r2SCAN+rVV10 gives the reaction O-AlMeCl* + NH3 → O-AlMe(NH2)* + HCl (co-reactant's ligand exchange; following O-H* + AlMe2Cl → O-AlMeCl* + CH4; the grafted Al is bonded to one O and one OH of the surface) on α-cristobalite SiO2(101) with 4.9 single silanols per nm² (1.63 nm² cell) (remark: not checked against measurements; includes a rearrangement of the surface) an adsorption energy before reaction (negative if bound) of -1.27 eV.
a mean-field microkinetic model on rev-vdW-DF2 (worse than guessing on published processes) predicts that thermal ALD Ru on Ru(10-11), pulse sequence Ru(C5H5)(CO)2(C2H5) → N2H4 (doses: 10 Pa for 2 s then 100 Pa for 10 s, with 5 s purges) (remark: this model missed its lab check; the model has no sink for the precursor's carbon, so any that stays limits growth; no sign that the precursor is stable; rests on which adsorbates are assumed to crowd each other; the precursor may go on decomposing, so the real window may end far lower; the film may be impure) has a highest temperature of the ALD window (scanned from 50 to 400 °C) of 400 °C.
HISS predicts that an Al-on-As antisite defect in B3 AlAs (net spin 1 μB at charge -1 and 0 μB at charge -2) has a mass-weighted displacement ΔQ between the charge states (-1/-2) of 1.92 amu^½ Å and a largest displacement of an atom between the charge states (-1/-2) of 0.10 Å.
PBEsol on HSE06 geometries gives a Ga-on-P antisite defect in zinc-blende GaP (space group #216) (charge 0, spin 1, about C3v symmetry, nucleus: Ga with 4 P at 2.35 to 2.36 Å, 6.05 Å from the atom with the most spin, mean of 3 alike) (remark: the ground state is unsure) a net spin on the atom (in its Voronoi cell) of 0.011 electrons.
r2SCAN+rVV10 predicts that the reaction NMe2* → MeN=CH2* + H* (ligand's decomposition on a metal; following HNMe2 → NMe2* + H) on bare Cu(111) (0.88 nm² cell) has a C-H distance at the transition state (a bond that the reaction breaks) of 1.54 Å and a lower bound on the transition state's imaginary frequency of 981 cm-1.
rev-vdW-DF2 gives the dissociation of adsorbed Al(CH2CHCH2)Cl2 into adsorbed AlCl2 and CH2CHCH2 on the Al-terminated NiAl(100) surface (remark: this method missed its lab check) an activation barrier from the adsorbed reactant of 0.15 eV and an energy of the transition state relative to the gas-phase reactant of -3.15 eV.
r2SCAN on HSE06 geometries gives a substitutional Co impurity at the Hf site in HfZrO4 (space group #7) (polar orthorhombic phase, Hf and Zr in alternate (001) planes, charge -3, spin 1, about C1 symmetry, nucleus: O with 1 Zr at 2.01 Å, 1 Hf at 2.04 Å and 1 Co at 2.07 Å, 2.07 Å from the atom with the most spin) a quadrupole coupling eQVzz/h of ¹⁷O of -1.71 MHz and a net spin on the atom (in its Voronoi cell) of 0.015 electrons.
PBEsol on HSE06 geometries gives the complex formed by a substitutional La impurity at the Zr site and a substitutional Sc impurity at the Zr site in monoclinic ZrO2 (space group #14) (charge -1, spin 1/2, about C1 symmetry, nucleus: Zr with 7 O at 2.02 to 2.37 Å, 2.09 Å from the atom with the most spin) (remark: this charge is never the stable one; the isotropic part lacks core polarization) an axial ⁹¹Zr hyperfine coupling b (A∥ = a + 2b) of -0.74 MHz.
PBEsol predicts that La- and Cl-doped o-ZrO2 (Pca2₁), La on 6.25% of cation sites and Cl on 3.12% of anion sites (stress-free, one quasi-random Zr30La2O62Cl2 cell, uniform polarization reversal through the tetragonal structure) (remark: not checked against measurements) has a switching barrier of 66.7 meV per formula unit, an energy of the reversed state relative to the start, with the dopants left in place of 27.5 meV per formula unit and a spontaneous polarization (half the charge switched along c) of 51.2 μC/cm².
r2SCAN on HSE06 geometries predicts that a substitutional Ru impurity at the Si site in 3C-SiC (3C polytype, charge +1, spin 1/2, about D2d symmetry, nucleus: Si with 4 C at 1.88 to 1.89 Å, 6.17 Å from the atom with the most spin, mean of 4 alike) has a net spin on the atom (in its Voronoi cell) of 0.002 electrons.
optB88-vdW//rev-vdW-DF2 gives Ir(C2H4)2Cp adsorbed on Ir(111) precovered with 5.6 NH per nm² (1.61 nm² cell) (remark: the same calculation in rev-vdW-DF2 missed its lab check on clean surfaces; the search may have missed a lower arrangement of the layer; it binds differently on the clean surface) a change in adsorption energy from the clean surface (positive if weaker) of 0.03 eV.
harmonic transition-state theory on optB88-vdW//rev-vdW-DF2 predicts that the reaction CH3C(CH3)CH3* → CH3C(CH2)CH3* + H* on Si-terminated tetragonal WSi2(112) precovered with 14.5 Si per nm² (1.24 nm² cell) (remark: the same calculation in rev-vdW-DF2 missed its lab check on clean surfaces' barriers; the surface itself rearranges; the layer rearranges into a lower form than its reference; an adsorbed state may be short-lived; the search may have missed a lower arrangement of the layer) has a log10 of the forward rate constant in s⁻¹ (200 °C) of -3.6, a log10 of the forward rate constant in s⁻¹ (300 °C) of -0.7 and a log10 of the forward rate constant in s⁻¹ (400 °C) of 1.4.
r2SCAN+rVV10//rev-vdW-DF2 gives H abstraction from H2O* forming OH* and H* on Rh(111) functionalized with 1.9 acac per nm² (1.57 nm² cell, acac: acetylacetonate) (remark: the same calculation in rev-vdW-DF2 missed its lab check on clean surfaces' barriers; any barrier to entering the layer is left out; the slab's lower magnetic state isn't used) an energy of the transition state relative to the gas-phase reactant of 0.12 eV.
rev-vdW-DF2 gives an ordered monolayer of the thiol C8H18S (R-SH → RS* + ½ H2, R = octyl) on pristine (111) facet of Ni (3.85 molecules per nm², 1 per cell) (remark: this kind of calculation missed its lab check) a monolayer thickness (from the uncoated surface's top atom to the molecules', not counting H) of 8.3 Å.
transition-state theory on ωB97M-V//r2SCAN+rVV10 gives the etch step (*Ge)3GeCl + H2O(g) → (*Ge)2GeCl(OH) + *GeH (H2O breaking the Ge-Ge back bond) on H-terminated Ge(111) with one H per top-layer Ge atom (1.25 nm² cell) (remark: r2SCAN+rVV10 missed its lab check on barriers) a log10 of the rate of crossing the barrier in s⁻¹ (from the gas at 1 Torr, per free site, 25 °C) of -32.7, a log10 of the rate of crossing the barrier in s⁻¹ (from the gas at 1 Torr, per free site, 250 °C) of -17.8, a log10 of the rate of crossing the barrier in s⁻¹ (from the gas at 1 Torr, per free site, 600 °C) of -9.6, a log10 of the rate constant of crossing the barrier in s⁻¹ (from the adsorbed state, 25 °C) of -26.7 and a log10 of the rate constant of crossing the barrier in s⁻¹ (from the adsorbed state, 250 °C) of -10.8.
r²SCAN gives GaAlAs2:Zn (P-4m2, 12.5% of Ga sites, [Zn] = 1.4×10²¹ cm⁻³) (ordered alloy, periodic array of neutral dopants, at the undoped r2SCAN lattice, no spin-orbit coupling) (remark: the same calculation in HSE06 missed its lab check) a calculated change in the band gap (undoped host with as many holes in jellium) of 0.026 eV, a rise of the absorption edge (undoped host with as many holes in jellium) of 0.409 eV, an optical effective mass (undoped host with as many holes in jellium) of 0.514 m_e and a unscreened plasma energy (undoped host with as many holes in jellium) of 1.92 eV.
ωB97M-V//r2SCAN+rVV10 with a CCSD(T) cluster correction predicts that the etch step (*Si)2(*SiH)Si(OH) + HF(g) + HF(g) → (*Si)2(*SiH)SiF + HF(g) + H2O(g) (HF replacing OH, with a second HF as the proton's relay) on Si(100)-(2×1) with mixed OH/H termination, one OH and one H on every dimer, all OH on a common side of the row (1.18 nm² cell) (remark: r2SCAN+rVV10 missed its lab check on barriers; a barrierless path may exist; a higher saddle may lie on the way; the saddle covers only a later part of the step; the surface is metastable, as it has a lower form) has an activation barrier (from the adsorbed state) of 0.82 eV and an overall barrier (largest rise from any state to a later one, desorption included) of 0.97 eV.
rev-vdW-DF2 on r2SCAN+rVV10 geometries gives one Kr atom in a-Ta2O5 (at one cell's bottleneck, in a ring of 6 Ta and 6 O atoms, centred 1.67 Å from the nearest atom of the undisturbed glass, closest contact Kr to O 2.55 Å) (remark: not checked against measurements; a learned potential made the glass; bonds of the glass change; the energy may include a settling of the glass) a barrier to permeation (highest point of the easiest path through the glass, relative to the free gas) of 3.58 eV and a barrier to diffusion (highest point of the easiest path through the glass, relative to the lowest site) of 2.91 eV.
r2SCAN+rVV10 predicts that HfO2 in the monoclinic P21/c phase with La on 12.5% of the cation sites and charge-compensating O vacancies on 3.12% of the O sites, with layer-by-layer dopant filling of adjacent cation planes normal to the polar phase's a axis (stress-free, Hf28La4O62 cell) (remark: not checked against measurements) has a Hill bulk modulus of 193 GPa and a Hill shear modulus of 84 GPa.
HSE06 on r2SCAN geometries gives an excess Ir atom in non-crystalline Sc2O3 (mean over cells' lowest sites) (remark: not checked against measurements; a learned potential made the glass) a transition level above valence band (+3/+2) of 2.44 eV, a transition level above valence band (+2/+1) of 2.57 eV and a transition level above valence band (+1/-1) of 3.60 eV.
r2SCAN-D4//ωB97X-D3(BJ) gives the protolytic elimination of HCl from Ti(CH3)Cl3 + N2H4 to form Ti(NH2NH)(CH3)Cl2 in the gas phase (remark: the same calculation in ωB97M-V missed its lab check on transition metals' reaction enthalpies) a reaction enthalpy at 298 K of 24.3 kJ/mol.
DD-PBE0 on HSE06 geometries gives the complex formed by a substitutional Ge impurity at the Ga site and a substitutional N impurity at the O site in β-Ga2O3 (space group #12) (charge +1, spin 1/2, on the Ga site with 4 O at a mean 1.84 Å and the O site with 3 Ga at a mean 1.87 Å, about C1 symmetry, nucleus: Ga with 4 O at 1.83 to 1.86 Å, 3.42 Å from the atom with the most spin) (remark: the sign means little, as η is near 1) a quadrupole coupling eQVzz/h of ⁶⁹Ga of -16.4 MHz.
LAK on r2SCAN geometries predicts that a Zn atom (neighbours O at 1.94, 1.96 and 2.03 Å; H at 1.66 Å; nearest metal Zn at 2.95 Å; 1.66 Å from the defect) at an O vacancy holding one H (charge +1; as H on metal; the missing O was bonded to 4 Zn; nearest metals Zn at 1.8 Å, Zn at 1.8 Å, Zn at 2.0 Å, Zn at 2.4 Å and Zn at 3.1 Å) in amorphous In-Zn oxide (In:Zn = 1:2) (remark: such values missed their lab check; a learned potential made the glass) has a quadrupole coupling C_Q of ⁶⁷Zn of -13.5 MHz and a field-gradient asymmetry η of 0.79.
HSE06 on r2SCAN geometries gives a Ga atom (neighbours O at 1.82, 1.87 and 1.89 Å; H at 1.58 Å; nearest metal Zn at 2.86 Å; 1.58 Å from the defect) at an O vacancy with one H 2.0 Å away (charge 0; as H on metal; the missing O was bonded to 2 Ga and 1 Zn; the metals nearest to the vacant site are Ga at 1.6 Å, Zn at 2.1 Å, Ga at 2.3 Å, Ga at 3.1 Å and Zn at 3.1 Å) in amorphous In-Ga-Zn-O (In:Ga:Zn = 1:2:1) (remark: not checked against measurements; a learned potential made the glass; this method's Ga and In couplings were 30 to 70% too small in two measured radicals; the isotropic part lacks core polarization; this form is never the stable one in HSE06) an isotropic ⁶⁹Ga hyperfine coupling of 49.4 MHz, a principal ⁶⁹Ga hyperfine value (smallest in size) of 43.7 MHz, a principal ⁶⁹Ga hyperfine value (middle in size) of 44.2 MHz and a principal ⁶⁹Ga hyperfine value (largest in size) of 60.4 MHz.
LDA on r2SCAN+rVV10 geometries predicts that (001)-oriented polar orthorhombic Hf0.5Zr0.5O2 (space group Pca2_1) between short-circuited titanium-terminated TiN(111) electrodes (8 cation planes thick, ordered alloy, rock-salt TiN strained to fit the film, abrupt single-domain model, polarization counted from cubic fluorite, with 1/2 O removed for each outermost cation at its top interface, polarized away from the top interface) (remark: the same calculation in HSE06 missed its lab check; the film became distorted at an interface) has an electron barrier (interface that the polarization points toward) of 0.31 eV.
r2SCAN+rVV10 gives a loss peak (mostly the O-H stretch of OH bonded to Hf) in the infrared difference spectrum (after less before, reacting groups only, field normal to the surface, 20 cm-1 line width) of the step O-H* + SiH3(NSi2H6) → O-SiH3* + disilazane on HfO2(-111) (monoclinic, hydroxylated, terminal OH 2.3/nm², bridging OH 2.3/nm²) (1.3 nm² cell) (remark: such values missed their lab check in r2SCAN+rVV10; the product may have lower forms) a harmonic wavenumber of 3809 cm-1.
r2SCAN+rVV10//rev-vdW-DF2 gives SiH3Cl on Si-terminated CoSi2(111) with 5.4 Co atoms per nm² preadsorbed (1.12 nm² cell) (remark: the same calculation in rev-vdW-DF2 missed its lab check on clean surfaces; may include the slab's own magnetism; an adsorbed state may be short-lived; it may split as it lands; it binds differently on the clean surface) a change in adsorption energy from the clean surface (positive if weaker) of -2.12 eV.
harmonic transition-state theory on rev-vdW-DF2 predicts that the reaction Mo(N(CH3)2)4* → Mo(CH3NCH2)(N(CH3)2)3* + H* on Si-terminated tetragonal MoSi2(112) precovered with 4.8 H per nm² (1.65 nm² cell) (remark: this method missed its lab check on clean surfaces' barriers; the surface itself rearranges; any barrier to entering the layer is left out; may be too fast, as any rise to the separated fragments isn't counted) has a log10 of the reaction probability per collision from the gas (300 °C, if the layer doesn't block it) of 0.0.
HSE06 gives a Ge vacancy near the SiO2/Ge(001) interface (2.0 Å into the Ge from interface 1, at a site bonded to 4 Ge) (remark: one site in one model; one charge is only metastable; not converged with the cell's size; this method missed its lab check) a vertical level above valence band of Ge (charge -2 to -3) of 1.15 eV, a relaxation energy after the vertical transition (charge -2 to -3) of 0.10 eV, a vertical level above valence band of Ge (charge -3 to -2) of 0.95 eV, a relaxation energy after the vertical transition (charge -3 to -2) of 0.09 eV and a mass-weighted displacement ΔQ between the charge states (-2/-3) of 2.4 amu^½ Å.
ωB97M-V/SMD//B3LYP-D4 predicts that the splitting of the Hf–N bond of HfF3-NHHf(OH)3 (a molecular model of the oxidised surface of hafnium nitride) on reaction with HCl in water (3 further explicit waters, etchant at 1 mol/L, its parts already together, a path on which the metal first binds the new group) (remark: this method missed its lab check; includes the metal's uptake of water; the metal may hold too few waters; forms with a further bridge, which can be much lower, were left out) has an electronic energy of the reactant complex relative to the separated reactants of -278.3 kJ/mol, an electronic energy of the first transition state relative to the separated reactants (Hf-Cl forms) of -250.3 kJ/mol, an electronic energy of the intermediate relative to the separated reactants (with the bond whole and a new group other than water on the metal) of -304.6 kJ/mol, an electronic energy of the second transition state relative to the separated reactants (Hf-N breaks) of -230.8 kJ/mol and an electronic energy of the product complex relative to the separated reactants of -336.3 kJ/mol.
DD-PBE0 on HSE06 geometries predicts that a substitutional Cd impurity at the In site in bixbyite In2O3 (charge +1, spin 1, on the In site with 6 O at a mean 2.19 Å, about C2 symmetry, nucleus: In with 6 O at 2.12 to 2.29 Å, 2.29 Å from the atom with the most spin, mean of 2 alike) (remark: a lower, rearranged state exists; the isotropic part lacks core polarization) has an isotropic ¹¹⁵In hyperfine coupling a of -29.7 MHz and an axial ¹¹⁵In hyperfine coupling b (A∥ = a + 2b) of -0.79 MHz.
RPBE//rev-vdW-DF2 predicts that the reaction CoH(PF3)4* → Co(PF3)4* + H* on Co/Si-terminated CoSi(100) precovered with 5.1 P per nm² (1.56 nm² cell) (remark: it binds differently on the clean surface; the clean surface's cell may differ in width; the clean surface's value is doubtful) has an energy of the transition state less that on the clean surface, both relative to the gas of 1.04 eV.